Compound & Space group & Theory & Density [g/cm³] & Energy above competing phases [meV/atom] & Cohesive energy [eV/atom] \\
\hline
Cs2SCl4 & P4/mmm & DFT-PBE & 2.65 & 35 & 2.69 \\